Computed values

| Formula | Space group | System | Functional | Remark | Result |
|---|---|---|---|---|---|
| gaseous CoCp(C2H4)2 | - | name: (cyclopentadienyl)bis(ethylene)cobalt | G0W0@ωB97X-D3(BJ)//ωB97X-D3(BJ) | not checked against measurements | binding energy of occupied level 25, counted from the highest, with levels of like energy grouped 27.1 eV |
| the aqueous cleavage of the Si-N bond of Si(CH3)(OH)2-NHSiH3 (a cluster model of SiCN) by HF2⁻ with NH4⁺ | - | 3 further explicit waters, etchant at 1 mol/L, its parts already together, associative path | B3LYP-D4/C-PCM | this method missed its lab check; ωB97M-V's Si-N barriers are far below those from measured etch rates | G(top) − G(bottom) at 25 °C for the two points that set the ωB97M-V barrier 68.8 kJ/mol |
| zinc-blende ZnSe | F-43m | N on Se's site next to a vacancy of Se, charge +1, atom: Se with 4 Zn at 2.37 to 2.50 Å, 4.0 Å from the defect | r2SCAN | - | QTAIM atomic charge of Se in the ground state -0.80 e; defect-induced change in the Bader charge on selenium 0.01 e |
| one-electron reduction of aqueous [TiF3(OH)2]⁻ to [TiF3(OH)2]²⁻ | - | - | r2SCAN-D4/SMD//B3LYP-D4 with no outer waters and a literature proton hydration energy | the same calculation in ωB97M-V/SMD missed its lab check; the method's mean absolute error on like measurements is 0.26 V | standard redox potential (vs. SHE) -2.01 V |
| amorphous In-Ga-Zn oxide (In:Ga:Zn = 1:2:1) | - | Ga atom (bonded to 4 O at 1.81 to 1.85 Å), defect-free, quenched sample 7 | HSE06 on r2SCAN geometries | such values missed their lab check; a learned potential made the glass | ⁷¹Ga quadrupole coupling C_Q (eQV_zz/h) -18.9 MHz |
| unpassivated GaAs(110) surface | - | etch step *GaF + HF(g) → *GaF-F + H (on 1 As) (HF splitting its H-F bond; once the site has reacted with 1 HF), 1.35 nm² cell | HSE06-D3(BJ)//r2SCAN+rVV10 | not checked against measurements | reactant adsorption energy (negative if bound) -0.84 eV |
| Si(100)-(2×1) surface with every surface dimer terminated by one H per atom | - | etch step F2(g) → 2 F (together on a further Si), with the surface's Si-Si and Si-H parted, and Si-H formed (the first reaction of F2 near the Si-Si dimer bond of (*Si)2(*SiH)SiF), 1.18 nm² cell | RPBE//r2SCAN+rVV10 | r2SCAN+rVV10 missed its lab check on barriers; another bond may react more easily; other bonds change too; the saddle may be that of another motion | transition-state energy relative to the final state, ETS − EFS 6.66 eV |
| reaction CoCp2* → Co(cyclo[CCHCHCHCH])(Cp)* + H* on Co/Si-terminated CoSi(100) precovered with 5.1 CH3 per nm² | - | 1.56 nm² cell | rev-vdW-DF2 | this method missed its lab check on clean surfaces' barriers; any barrier to entering the layer is left out | transition-state energy relative to the gas-phase reactant -0.72 eV |
| zircon-type hafnium orthosilicate | - | Y–Si defect pair (Y_Hf–Si_Hf), charge -1 | r2SCAN | such values missed their lab check | initial-state O 1s core-level shift ΔEB with respect to the perfect crystal for the atom at 1.2 Å from the defect centre 0.26 eV; initial-state O 1s core-level shift ΔEB with respect to the perfect crystal for the atom at 1.4 Å from the defect centre 0.23 eV; mean O 1s BE shift vs. defect-free bulk in the initial-state approximation (2 atoms 2.6 Å from the defect centre, lower-valued of 2 groups at this distance) -0.69 eV; initial-state O 1s core-level binding energy shift relative to the pristine crystal, averaged over 2 atoms at 2.6 Å from the defect center (higher value of 2 inequivalent site types at that distance) 0.42 eV; initial-state O 1s core-level shift ΔEB with respect to the perfect crystal for the atom at 3.0 Å from the defect centre -0.52 eV; initial-state O 1s core-level shift ΔEB with respect to the perfect crystal for the atom at 3.1 Å from the defect centre 0.18 eV |
| cubic carbon | Fd-3m | Mg–Be defect pair (Mg_C–Be_C), charge -1, spin 1/2, about Cs symmetry, nucleus: C with 4 C at 1.53 to 1.55 Å, 2.38 Å from the atom with the most spin, mean of 2 alike | DD-PBE0 on HSE06 geometries | - | A_iso(¹³C) 25.8 MHz; anisotropic ¹³C HFC A_aniso (A∥ = A_iso + 2A_aniso) 4.56 MHz; spin-up minus spin-down electron count in the atom's Voronoi cell 0.034 electrons |
| pristine Mo(110) slab | - | band of the symmetric C-H stretch of CH3 bonded to C (2 modes per cell) at the reacting site after the step SiH3(NiPr2) → SiH3* + NiPr2*, 1.1 nm² cell | r2SCAN+rVV10 | such values missed their lab check in r2SCAN+rVV10; the product may have lower forms | ω_harm (lowest mode of the band) 3016 cm^-1; max. harmonic freq. in the band 3022 cm^-1 |
| reaction Al(CH3CH(CH2)CH3)(CH3)* → Al(CH3CH(CH2)CH3)* + CH3* on Al-terminated D023-ZrAl3(110) | - | - | optB88-vdW//rev-vdW-DF2 | this method puts whole depositions too far uphill | ΔE of reaction with adsorbates at infinite separation -0.07 eV |
| heavily doped CdTe (F-43m) with 6.25% substitution of Te by As ([As] = 9.0×10²⁰ cm⁻³) | - | periodic array of neutral dopants, at the undoped r2SCAN+rVV10 lattice, no spin-orbit coupling | LAK on r2SCAN geometries | the same calculation in HSE06 missed its lab check | rigid-band blue shift of the absorption edge of the undoped host at the same hole density 0.373 eV; optical effective mass of the undoped host at the same hole concentration in the rigid-band approximation 0.643 m_e; rigid-band unscreened plasma energy of the pristine host at equal hole density 1.39 eV |
| 5-atom Pt cluster on θ-TaN(0001) with a full layer of NH in the sites of the next N | - | unreacted with the surface | r2SCAN+rVV10 | this method missed its lab check; a lower flat form between the capping groups may have been missed; a larger cell may hold a lower, longer shape; rests on an intact structure that is metastable against reacting with the surface; the program warned about an electronic state; the slab's magnetism may be an artefact; an idealized termination | energy of the heaped or upright form relative to the flat-lying form -1.45 eV |
| bare Pt(111) | - | ordered monolayer of the carboxylic acid C3H6O2 (R-COOH → RCOO* + ½ H2, R = ethyl), 4.28 molecules per nm², 2 per cell | BEEF-vdW on rev-vdW-DF2 geometries | not checked against measurements | energy change per molecule on reaction of the gas with the uncoated surface (negative if energy is released) -0.07 eV; surface work function prior to functionalisation 5.92 eV |
| non-crystalline In–Ga–Zn oxide with [In]:[Ga]:[Zn] = 1:1:4 | - | O atom (neighbours Zn at 1.99 Å (which has 4 O), In at 2.14 Å (6 O), In at 2.21 Å (5 O), In at 2.44 Å (6 O); 2.55 Å from the defect) at an O vacancy holding one H (charge -1; as H on metal; the missing O was bonded to 1 In and 2 Zn; nearest metals Zn at 1.6 Å, Zn at 1.8 Å, In at 1.8 Å, In at 2.8 Å and Zn at 2.8 Å) | r2SCAN ΔSCF | not checked against measurements; a learned potential made the glass; metals trap two of the electrons, and in HSE06 such forms are almost never as stable as charge +1; without the cell's charged background, about 0.2 eV higher per unit of positive charge | XPS chemical shift ΔEb of the O 1s level relative to its mean in the defect-free film -0.73 eV |